TiSnS₂Te₂ (P3m1), neutral S monovacancy (VS) (next to 3 Ti), periodic cell with 24 atoms
functional: PBE+D3(BJ)
near-Fermi-level density of states (DOS, window half-width ≈ 0.4 eV): 0.670 states/eV per atom

cadmium tin oxide CdSn₅O₆ (Pmm2), N replacing O (NO) (site 2 of 4), N doping level: 16.7%
functional: RPBE+D3
remark: doubtful: the average over energy may be far from the value at the Fermi level itself, and can even change the other way
near-Fermi-level density of states (DOS, window half-width ≈ 0.4 eV): 0.155 states/eV per atom

tantalum tungsten silicide TaW₂Si₆ (C2/m), neutral Si monovacancy (VSi) (next to 5 Si, 3 Ta and 2 W), periodic cell with 27 atoms
functional: rev-vdW-DF2
near-Fermi-level density of states (DOS, window half-width ≈ 0.4 eV): 0.336 states/eV per atom

Zr8Nb4CN11 (P-3m1)
functional: LDA (VWN)
near-Fermi-level density of states (DOS, window half-width ≈ 0.4 eV): 0.357 states/eV per atom

ThOs2Si2 (I4/mmm), Co substituting for Os, 1 in 10
functional: PBEsol
near-Fermi-level density of states (DOS, window half-width ≈ 0.4 eV): 0.488 states/eV per atom

BeCo (Pm-3m), neutral Be-on-Co antisite, 32-atom cell
functional: PBE
remark: doubtful: the average over energy may be far from the value at the Fermi level itself, and can even change the other way
near-Fermi-level density of states (DOS, window half-width ≈ 0.4 eV): 0.814 states/eV per atom
spin polarisation near the Fermi level: -34.56 %

W3Mo (P2/m)
functional: PBEsol
near-Fermi-level density of states (DOS, window half-width ≈ 0.4 eV): 0.517 states/eV per atom

Ga-Al compound GaAl₂ (C2/c), neutral Al-on-Ga antisite defect (AlGa), periodic cell with 36 atoms
functional: r²SCAN
near-Fermi-level density of states (DOS, window half-width ≈ 0.4 eV): 0.392 states/eV per atom

vanadium tungsten molybdenum silicide VWMoSi₆ (Fmm2), neutral Si monovacancy (v_Si) (next to 1 Mo, 5 Si, 3 V and 1 W), periodic cell with 27 atoms
functional: r2SCAN+SOC
remark: doubtful: the average over energy may be far from the value at the Fermi level itself, and can even change the other way
near-Fermi-level density of states (DOS, window half-width ≈ 0.4 eV): 0.430 states/eV per atom

NbSiC₂ (P6₃mc), Ta replacing Nb (TaNb) (site 2 of 2), Ta doping level: 25%
functional: PBE
near-Fermi-level density of states (DOS, window half-width ≈ 0.4 eV): 0.391 states/eV per atom

GeSi3C3Sn (P3m1), Ga substituting for Ge, 1 in 4
functional: SCAN
near-Fermi-level density of states (DOS, window half-width ≈ 0.4 eV): 0.125 states/eV per atom

TaWS₂Se₂ (P3m1), neutral Se monovacancy (VSe) (next to 3 W), periodic cell with 24 atoms
functional: vdW-DF-C09
near-Fermi-level density of states (DOS, window half-width ≈ 0.4 eV): 0.421 states/eV per atom